r2SCAN run on Ir2HfBa3O9 in P63/mmc, hexagonal finished: mean phonon frequency ⟨ω⟩ for Ba atoms = 102 cm⁻¹, mean phonon frequency ⟨ω⟩ for Hf atoms = 163 cm⁻¹, mean phonon frequency ⟨ω⟩ for Ir atoms = 202 cm⁻¹, mean phonon frequency ⟨ω⟩ for O atoms = 412 cm⁻¹
r2SCAN run on CaRbH3 in Pm-3m, cubic finished: mean phonon frequency ⟨ω⟩ for Rb atoms = 66 cm⁻¹, mean phonon frequency ⟨ω⟩ for Ca atoms = 175 cm⁻¹, mean phonon frequency ⟨ω⟩ for H atoms = 716 cm⁻¹
r2SCAN run on GdB3O6 in C2/c finished: mean phonon frequency ⟨ω⟩ for Gd atoms = 130 cm⁻¹, mean phonon frequency ⟨ω⟩ for B atoms = 886 cm⁻¹, mean phonon frequency ⟨ω⟩ for O atoms = 542 cm⁻¹
r2SCAN run on YZn3N3 in P63/mmc finished: mean phonon frequency ⟨ω⟩ for Y atoms = 192 cm⁻¹, mean phonon frequency ⟨ω⟩ for Zn atoms = 167 cm⁻¹, mean phonon frequency ⟨ω⟩ for N atoms = 470 cm⁻¹
r2SCAN run on ZnTi3N in Cmcm, orthorhombic finished: mean phonon frequency ⟨ω⟩ for Ti atoms = 249 cm⁻¹, mean phonon frequency ⟨ω⟩ for Zn atoms = 167 cm⁻¹, mean phonon frequency ⟨ω⟩ for N atoms = 531 cm⁻¹
r²SCAN+rVV10 run on CdHg2Se3 in Cc, monoclinic finished: mean phonon frequency ⟨ω⟩ for Hg atoms = 57 cm⁻¹, mean phonon frequency ⟨ω⟩ for Cd atoms = 97 cm⁻¹, mean phonon frequency ⟨ω⟩ for Se atoms = 146 cm⁻¹
r2SCAN run on L12 CuPd3 finished: mean phonon frequency ⟨ω⟩ for Pd atoms = 148 cm⁻¹, mean phonon frequency ⟨ω⟩ for Cu atoms = 153 cm⁻¹
r2SCAN run on Rh2PrGe2 in I4/mmm, tetragonal finished: mean phonon frequency ⟨ω⟩ for Pr atoms = 103 cm⁻¹, mean phonon frequency ⟨ω⟩ for Rh atoms = 163 cm⁻¹, mean phonon frequency ⟨ω⟩ for Ge atoms = 187 cm⁻¹